We ran DFT-PBE on a substitutional titanium impurity at the scandium site (TiSc) in ScRu2 in P63/mmc (25% Ti substitution) (remark: doubtful: the average over energy may be far from the value at the Fermi level itself, and can even change the other way) and found that its density of states within about 0.4 eV of the Fermi level is 1.078 states/eV per atom.